First-principles data

Calculations on LaTa2SiGeC (P4mm) with optB86b-vdW (remark: doubtful: it includes the strain energy of another functional's geometry) yield a ΔE_mix vs. P4/mmm LaTa2Si2C and P4/mmm LaTa2Ge2C of -2.796 meV per atom.